Calculated properties

At the BEEF-vdW level, Na replacing K in ClHIK (Pm, no. 6) (1 of 8 replaced) shows a computed largest E_g near the Fermi energy of 3.624 eV and a computed occupied-unoccupied gap of 3.624 eV.
At the r2SCAN meta-GGA level, the (10-10) surface of Y4PdAg2Ga (R-3m) (5.8 Å film) shows a vacuum work function of 3.3 eV.
According to DFT (PBEsol), ordered CrW0.5Mo0.5N2 (P-6m2, no. 187) has a bulk modulus of 376 GPa.
At the SOGGA level, ordered Ta0.5Nb0.5Pd6Zn (I4/mmm, no. 139) shows a formation energy per atom of -0.5 eV/atom.
According to r2SCAN+SOC, a (10-10)-oriented surface of Au2GaMg3Y3 (P-62m, no. 189) (slab thickness = 6.6 Å) has an electronic DOS in a window of about ±0.2 eV centered on the Fermi energy of 0.920 states/eV per atom.
At the HSE06 hybrid DFT level, a (010)-oriented surface of Au4Cu5Zn (C2/m, no. 12) (slab thickness = 3.9 Å) shows a vacuum work function of 4.8 eV.
According to r2SCAN meta-GGA, a neutral K vacancy defect in CuKS (P63/mmc, no. 194) (simulation box of 24 atoms) has a mean outward displacement of first-shell atoms from the defect site of -0.003 Å and a maximum host-atom displacement of 0.045 Å.
At the r2SCAN meta-GGA level, a (110)-oriented surface of Mo4Rh5Zn (P4/mmm, no. 123) (slab thickness = 7.7 Å) shows a vacuum work function of 4.6 eV.